Crystal & Symmetry & Case & Theory & Remark & Result \\
\hline
zirconium nitride & P6$_{3}$/mmc, no. 194 & ε = +1% along [0001], all other strain components zero & AM05 & - & average DOS within approximately ±0.2 eV of the Fermi level 0.275 states/eV per atom \\
HfTaCSi & R3m & - & DFT-PBEsol & - & average DOS within approximately ±0.2 eV of the Fermi level 0.579 states/eV per atom; average Fermi velocity 4.416 10⁵ m/s \\
Na2ScBiSb & P4/nmm & at 1 GPa & DFT-PBEsol & - & average DOS within approximately ±0.2 eV of the Fermi level 0.840 states/eV per atom \\
Au$_{2}$CoSn & Fm$\bar{3}$m, no. 225 & - & DFT-PBEsol & not the ground state & average DOS within approximately ±0.2 eV of the Fermi level 1.158 states/eV per atom; average Fermi velocity 2.640 10⁵ m/s; electron spin polarization in an energy window around E$_{F}$ -62.17 %; max. atomic spin moment m$_{s}$ 1.408 Bohr magnetons \\
ordered Ta$_{0.5}$Nb$_{0.5}$Ni$_{3}$ & P4/mmm, no. 123 & - & DFT-PBE & - & average DOS within approximately ±0.2 eV of the Fermi level 1.605 states/eV per atom; electron spin polarization in an energy window around E$_{F}$ 31.96 %; max. atomic spin moment m$_{s}$ 0.315 Bohr magnetons \\
AuFeMn$_{2}$O$_{6}$ & R3, no. 146 & - & DFT-PBEsol & - & average DOS within approximately ±0.2 eV of the Fermi level 0.342 states/eV per atom; electron spin polarization in an energy window around E$_{F}$ 99.90 %; max. atomic spin moment m$_{s}$ 3.361 Bohr magnetons \\
hcp Cu & P63/mmc & +2.4% biaxial strain in the (11-20) plane, other dimensions held & DFT-PBE & - & average DOS within approximately ±0.2 eV of the Fermi level 0.336 states/eV per atom; average Fermi velocity 9.494 10⁵ m/s; mean biaxial stress (tension positive) 6.395 GPa \\
Li$_{6}$CSe & P$\bar{6}$m2, no. 187 & P = 9 GPa & r2SCAN+D3(BJ) & - & average DOS within approximately ±0.2 eV of the Fermi level 0.091 states/eV per atom \\
LaRhGe$_{3}$ & I4mm, no. 107 & - & DFT-PBEsol & - & average DOS within approximately ±0.2 eV of the Fermi level 0.315 states/eV per atom; intraband plasma frequency ω$_{p}$ (isotropic average) 3.919 eV; free-carrier plasma energy in the ab plane 3.910 eV; intraband plasma energy for polarisation parallel to the c axis 3.938 eV; bulk resistivity × MFP, directional mean 19.69 10⁻¹⁶ Ω m²; product of resistivity and electron mean free path in the ab plane 20.17 10⁻¹⁶ Ω m² \\
tetragonal MgTiCo6C2 & #123 & - & DFT-PBEsol & doubtful: the average over energy may be far from the value at the Fermi level itself, and can even change the other way & average DOS within approximately ±0.2 eV of the Fermi level 0.441 states/eV per atom \\
SrGaNO$_{2}$ & P4/mmm, no. 123 & lattice parameters set to SrFeNO$_{2}$ values & AM05 & - & average DOS within approximately ±0.2 eV of the Fermi level 0.853 states/eV per atom \\
tetragonal Bi2TiAlO6 & #87 & - & DFT-PBE & doubtful & average DOS within approximately ±0.2 eV of the Fermi level 0.327 states/eV per atom \\
Mg2PtPd & Fm-3m & - & DFT (LDA) & - & average DOS within approximately ±0.2 eV of the Fermi level 0.357 states/eV per atom; average Fermi velocity 7.969 10⁵ m/s \\
FeCo$_{2}$ & P$\bar{6}$m2, no. 187 & (0001) biaxial strain, ε$_{∥}$ = +2.4%, ε$_{⊥}$ = 0 & DFT-PBEsol & - & average DOS within approximately ±0.2 eV of the Fermi level 1.442 states/eV per atom; electron spin polarization in an energy window around E$_{F}$ -30.31 %; max. atomic spin moment m$_{s}$ 2.244 Bohr magnetons; strain-induced change in total energy 12.94 meV per atom; mean biaxial stress (tension positive) 7.574 GPa \\
TiVI$_{6}$ & P$\bar{3}$1m, no. 162 & [0001] axis strained uniaxially by +1% & DFT-PBE & - & average DOS within approximately ±0.2 eV of the Fermi level 0.558 states/eV per atom; electron spin polarization in an energy window around E$_{F}$ 53.38 %; max. atomic spin moment m$_{s}$ 2.078 Bohr magnetons \\
HfCo$_{2}$Si & P4/mmm, no. 123 & [110] axis strained uniaxially by +0.5% & DFT-PBEsol & - & average DOS within approximately ±0.2 eV of the Fermi level 0.718 states/eV per atom; strain-induced change in total energy 0.196 meV per atom; uniaxial normal stress (compression negative) 0.977 GPa \\
MgZn3Bi2S & P4/mmm & - & DFT (r2SCAN) & - & average DOS within approximately ±0.2 eV of the Fermi level 0.336 states/eV per atom \\
OsTcO$_{6}$ & P4/mmm, no. 123 & P = 8 GPa & RPBE & - & average DOS within approximately ±0.2 eV of the Fermi level 0.296 states/eV per atom \\
vanadium nitride & P6$_{3}$/mmc, no. 194 & - & WC & - & average DOS within approximately ±0.2 eV of the Fermi level 0.483 states/eV per atom; average Fermi velocity 2.682 10⁵ m/s; total energy with respect to the NaCl-type structure -91.38 meV per atom \\
Co$_{2}$PtNi & P4/mmm, no. 123 & - & DFT-PBE & - & average DOS within approximately ±0.2 eV of the Fermi level 0.990 states/eV per atom; average Fermi velocity 3.489 10⁵ m/s; electron spin polarization in an energy window around E$_{F}$ -63.67 %; max. atomic spin moment m$_{s}$ 1.830 Bohr magnetons \\
Sr2CoWS6 & Fm-3m & at 2 GPa & DFT (LDA) & doubtful & average DOS within approximately ±0.2 eV of the Fermi level 0.621 states/eV per atom; electron spin polarization in an energy window around E$_{F}$ -23.83 % \\
1T-NiTe2 & P-3m1 & - & r2SCAN+rVV10 & - & average DOS within approximately ±0.2 eV of the Fermi level 0.511 states/eV per atom; average Fermi velocity 5.845 10⁵ m/s \\
InBSb$_{2}$ & R3m, no. 160 & P = 1.5 GPa & optB88-vdW & - & average DOS within approximately ±0.2 eV of the Fermi level 0.203 states/eV per atom \\
NiCo$_{5}$Pd$_{2}$ & P3m1, no. 156 & +3% (0001) biaxial strain & DFT (r2SCAN) & - & average DOS within approximately ±0.2 eV of the Fermi level 0.849 states/eV per atom; electron spin polarization in an energy window around E$_{F}$ -66.07 %; max. atomic spin moment m$_{s}$ 2.050 Bohr magnetons \\
beryllium & P6$_{3}$/mmc, no. 194 & +0.8% (0001) biaxial strain & DFT-PBE & - & average DOS within approximately ±0.2 eV of the Fermi level 0.068 states/eV per atom \\
V$_{6}$CuNi & Pm$\bar{3}$, no. 200 & - & optB88-vdW & - & average DOS within approximately ±0.2 eV of the Fermi level 1.451 states/eV per atom; VRH shear modulus G 87.99 GPa; Young's modulus (Voigt–Reuss–Hill average) 229.7 GPa; single-crystal elastic constant C11 363.2 GPa; single-crystal elastic constant C12 113.3 GPa; single-crystal elastic constant C44 69.38 GPa \\
ordered SnS$_{0.5}$Se$_{1.5}$ & P3m1, no. 156 & - & optB86b-vdW & - & average DOS within approximately ±0.2 eV of the Fermi level 0.436 states/eV per atom \\
PbSi$_{5}$ & P3m1, no. 156 & - & AM05 & - & average DOS within approximately ±0.2 eV of the Fermi level 0.173 states/eV per atom \\
TiSnSe$_{4}$ & - & ultrathin sheet & DFT-PBEsol & - & average DOS within approximately ±0.2 eV of the Fermi level 0.201 states/eV per atom \\
tetranickel nitride & P$\bar{4}$3m, no. 215 & lattice parameters set to Mn$_{4}$N values & revPBE & - & average DOS within approximately ±0.2 eV of the Fermi level 0.893 states/eV per atom \\
Hf$_{2}$ZrCr$_{2}$N$_{5}$ & I4/mmm, no. 139 & - & vdW-DF & - & average DOS within approximately ±0.2 eV of the Fermi level 0.353 states/eV per atom; electron spin polarization in an energy window around E$_{F}$ 19.29 %; max. atomic spin moment m$_{s}$ 2.747 Bohr magnetons \\
Ru$_{7}$Rh & Amm2, no. 38 & shear strain of +3.6% between the [001] and [100] directions & DFT (r2SCAN) & - & average DOS within approximately ±0.2 eV of the Fermi level 0.821 states/eV per atom; strain-induced change in total energy 10.26 meV per atom; shear stress 6.822 GPa \\